DFT results

Calculations on Se vacancy in TlRe3Se4Cl2 in P-1 (site 2i at 0.46 0.86 0.9, in the growth that favours it most) with r2SCAN+rVV10 with HSE06 band edges yield a formation energy with Fermi level in mid gap of 1.73 eV.
Calculations on a K-on-Ba substitution in BaGeTeO6 in No. 188 (under the most favorable growth conditions for the defect) with r2SCAN with HSE06 band edges yield a formation energy with Fermi level in mid gap of 0.59 eV.
With r2SCAN with HSE06 band edges, we obtain for a Cl-on-S substitution in AgScS2 in No. 164 (under the most favorable growth conditions for the defect) (remark: further charges may be stable) a formation energy with Fermi level in mid gap of 0.71 eV.
With r2SCAN+rVV10 with HSE06 band edges, we obtain for In on Sn's site in Ba13Sn8Si6As22 in I-42m (in the growth that favours it most) (remark: further charges may be stable) a formation energy with Fermi level in mid gap of 0.44 eV.
Calculations on a Li-on-Mg substitution in Na14Mg2Te9 in No. 147 (under the most favorable growth conditions for the defect) with r2SCAN+rVV10 with HSE06 band edges (remark: further charges may be stable) yield a formation energy with Fermi level in mid gap of 0.41 eV.
Calculations on a Mg vacancy defect in SrMg2Sb2 in No. 164 (under the most favorable growth conditions for the defect) with r2SCAN+rVV10 with HSE06 band edges yield a formation energy with Fermi level in mid gap of 1.10 eV.
Calculations on a C-on-N substitution in Ca6GaN5 in No. 193 (6g site at (0.7, 0, 0.25), under growth conditions most favorable to the defect) with r2SCAN with HSE06 band edges yield a formation energy with Fermi level in mid gap of 2.57 eV.
Calculations on a N self-interstitial in chalcopyrite BeGeN2 (in equilibrium with the competing phases the host would decompose into) with r2SCAN with HSE06 band edges yield a formation energy with Fermi level in mid gap of 6.40 eV.
With r2SCAN+rVV10 with HSE06 band edges, we obtain for H at an interstitial site in Cu2CdSnTe4 in No. 121 (under the most favorable growth conditions for the defect) a formation energy with Fermi level in mid gap of 1.71 eV.
Calculations on Sb on Ge's site in BeGeAs2 in I-42d (in the growth that favours it most) with r2SCAN with HSE06 band edges yield a formation energy with Fermi level in mid gap of 0.94 eV.
Calculations on an O vacancy defect in β-Bi2Ti4O11 (Wyckoff 4i, x = 0.06, y = 0, z = 0.67, growth conditions giving the defect its lowest formation energy) with r2SCAN with HSE06 band edges (remark: further charges may be stable; By its imaginary polar vibration the perfect crystal would distort at 0 K, and these numbers are for the undistorted form) yield a formation energy with Fermi level in mid gap of 0.03 eV.
With r2SCAN+rVV10 with HSE06 band edges, we obtain for a Cd vacancy defect in Cd3SeS2 in No. 43 (Wyckoff site 16b, x = 0.01, y = 0.08, z = 0.5, growth conditions minimizing the defect formation energy) (remark: further charges may be stable) a formation energy with Fermi level in mid gap of 2.01 eV.
With r2SCAN with HSE06 band edges, we obtain for a La-on-Ta substitution in anosovite-type Ta3N5 (Wyckoff site 8f, x = 0, y = 0.13, z = 0.56, chemical potentials fixed by the decomposition phases) a formation energy with Fermi level in mid gap of 3.93 eV.
With r2SCAN+rVV10 with HSE06 band edges, we obtain for a Li-on-Cd substitution in AgCd2InS4 in No. 121 (under the most favorable growth conditions for the defect) a formation energy with Fermi level in mid gap of 0.43 eV.
With r2SCAN+rVV10 with HSE06 band edges, we obtain for a Co-on-Mo substitution in 2H-MoS2 in No. 194 (under the most favorable growth conditions for the defect) a formation energy with Fermi level in mid gap of 2.67 eV.
With r2SCAN with HSE06 band edges, we obtain for a Sr self-interstitial in Sr6TiO8 in No. 225 (under the most favorable growth conditions for the defect) (remark: further charges may be stable) a formation energy with Fermi level in mid gap of -2.83 eV.